At the PBEsol level, a neutral In vacancy (site 2 of 2) in InGa2N3 in P3m1 (36-atom cell) (remark: doubtful: the moment doesn't fit the electron count, so bands are partly filled on this k-mesh) shows a net spin magnetization integrated over the cell of 2.75 Bohr magnetons and a largest local spin magnetic moment μ_spin of 0.515 Bohr magnetons. At the PBEsol level, a neutral P-on-Mn antisite (P_Mn) in a sheet of Mn1 P1 S3 (30-atom cell) (remark: not the ground state) shows a net spin magnetization integrated over the cell of 24 Bohr magnetons and a largest local spin magnetic moment μ_spin of 4.148 Bohr magnetons. According to LDA, a neutral Al vacancy defect (Vac_Al) (site 2 of 2) in trigonal Al2 Ga3 N6 Sc1 in #156 (36-atom cell) (remark: doubtful: the moment doesn't fit the electron count, so bands are partly filled on this k-mesh) has a net spin magnetization integrated over the cell of 2.896 Bohr magnetons and a largest local spin magnetic moment μ_spin of 0.491 Bohr magnetons. According to r2SCAN, a neutral P vacancy defect (Vac_P) (next to 1 Al and 3 Ga) in orthorhombic ordered Ga0.5Al0.5P in #31 (under +1.5% of biaxial strain in the (001) plane, 32-atom cell) has a net spin magnetization integrated over the cell of 0.996 Bohr magnetons and a largest local spin magnetic moment μ_spin of 0.126 Bohr magnetons.